When PrFeSi (space group P4/nmm) is calculated with r2SCAN-L, the density of states N(E) averaged over approximately E_F ± 0.2 eV is 0.928 states/eV per atom.
We ran r²SCAN on LaYAl2O6 (space group Imm2) (-0.8% uniaxial deformation along [100]) (remark: doubtful) and found that its harmonic average of the effective mass of holes over crystal directions is 1.039 mₑ.
Experimentally, CaO (Fm-3m) has a band gap of 7.0 eV (NaCl type, approximate value). When rock-salt CaO (space group Fm-3m) is calculated with PBE0, the calculated energy band gap is 6.04 eV.
When AgHgInTe3 (space group Cc) is calculated with r²SCAN, the total energy minus that of the Cm configuration in which 71% of pairs are unlike is -1.679 meV per atom.
We ran LDA on Fe6GaGe2 (space group P-62m) (remark: doubtful: it includes the strain energy of another functional's geometry) and found that its formation energy is -0.06 eV per atom.
We ran MACE-MPA-0+D3(BJ) (machine-learned potential) on WCl6 (space group R-3) (+4.5% shear strain between [1-100] and [11-20]) and found that its E(ε) − E(0) is 1.611 meV per atom and its shear stress τ is 0.400 GPa.
We ran PBEsol on Ag2CuAl4 (space group R-3m) and found that its mean atomic volume is 16.1 Å³/atom.
When Ba2PtCuSb2 (space group P-6m2) is calculated with HSEsol, the calculated energy band gap is 0.00 eV.
We ran PBEsol on HfCo2NiGe2 (space group P-4m2) and found that its calculated density is 10.03 g/cm³, its mean distance to the closest neighbouring atom is 2.433 angstrom, its a-axis length is 3.581 angstrom, its c-axis length is 6.460 angstrom and its Co-site bond length averaged over the 9 nearest neighbours is 2.554 angstrom.
When Cs2AgAuS2 (space group P-6m2) is calculated with r²SCAN, the lowest Γ-point phonon frequency excluding acoustic modes (imaginary reported as negative) is -76.19 cm-1.
We ran revM11 on RbIF6 (space group R-3m) and found that its calculated lowest direct band-gap energy E_dir is 10.59 eV and its median optical transition energy is 15.27 eV.
When BaVCl6 (space group R-3) (++− spin pattern) is calculated with BLYP (remark: doubtful: the gap is so narrow that the bands may be crossed or inverted), the calculated energy band gap is 0.10 eV.
We ran r2SCAN+D4 on C2H6N10O2 (space group P-1) (+1% biaxial strain in the (001) plane) and found that its harmonic average of the effective mass of holes over crystal directions is 4.905 mₑ, its E(ε) − E(0) is 0.308 meV per atom and its average in-plane stress (tensile positive) is 0.543 GPa.
We ran r²SCAN on VNiSi3 (space group P2/m) and found that its calculated energy band gap is 0.00 eV.
When Sr2ZrSnO6 (space group Pmm2) is calculated with PBEsol, the formation energy is -2.85 eV per atom.
We ran LDA on MgHF (space group Ima2) (remark: doubtful: it includes the strain energy of another functional's geometry) and found that its energy per atom referenced to the Pmn21 atomic arrangement is 0.477 meV per atom.
We ran r2SCAN+D3(BJ) on Ga3AlSe3S (space group P3m1) and found that its mean atomic volume is 23.8 Å³/atom.
We ran SOGGA11 on Ta3MgN (space group Cmcm) and found that its density of states N(E) averaged over approximately E_F ± 0.2 eV is 0.330 states/eV per atom.
When UNi2P2 (space group P4/nmm) is calculated with r²SCAN, the calculated energy band gap is 0.00 eV.
When CoPtPd2 (space group I-4m2) is calculated with rev-vdW-DF2, the calculated energy band gap is 0.00 eV.
When Sc2FeGaC (space group P4/mmm) is calculated with vdW-DF2, the formation energy is -0.51 eV per atom.
We ran MS-B86bl on Pd2PtC2 (space group C2) (-1.5% biaxial strain in the (010) plane) and found that its density of states N(E) averaged over approximately E_F ± 0.2 eV is 0.423 states/eV per atom.
When Ba4Ni (space group Fdd2) (+2% (001) biaxial strain) is calculated with PBEsol, the density of states N(E) averaged over approximately E_F ± 0.2 eV is 0.858 states/eV per atom, the E(ε) − E(0) is 2.810 meV per atom and the average in-plane stress (tensile positive) is 0.502 GPa.
When Fe2Co3PtNi2 (space group Pmm2) is calculated with HSE06 (remark: doubtful: it relaxed to a cell whose proportions differ from the given one's by over 8%), the net magnetization is 1.82 μ_B/atom.
We ran HSE06 on B7As3Sb4 (space group R3) and found that its mean atomic volume is 15.9 Å³/atom.
When CuAgGa4As2Te4 (space group C222) (at 4 GPa) is calculated with HSE06, the mean atomic volume is 25.3 Å³/atom.
When Fe4Ti3Si (space group Im-3m) (at 10 GPa) is calculated with PBEsol, the density of states N(E) averaged over approximately E_F ± 0.2 eV is 0.183 states/eV per atom.
When Hf2CAs (space group P6_3/mmc) (biaxially strained by +2% in the (0001) plane, cell otherwise fixed) is calculated with v2-sregTM, the density of states N(E) averaged over approximately E_F ± 0.2 eV is 0.442 states/eV per atom.
We ran r2SCAN+D4 on As4SO7 (space group P-1) and found that its calculated energy band gap is 3.46 eV.
When IrCo2 (space group Fd-3m) is calculated with PBEsol, the bulk modulus B is 273 GPa.
We ran HSE06 on Co2FePtNi4Pd4 (space group P1) and found that its density of states N(E) averaged over approximately E_F ± 0.4 eV is 0.294 states/eV per atom, its spin polarisation near the Fermi level is -21.64 % and its maximum local spin moment is 3.608 μ_B.
When YTi2S4I (space group P4/mmm) (-2% (001) biaxial strain) is calculated with PBEsol, the density of states N(E) averaged over approximately E_F ± 0.2 eV is 0.507 states/eV per atom, the E(ε) − E(0) is 15.34 meV per atom and the average in-plane stress (tensile positive) is -4.987 GPa.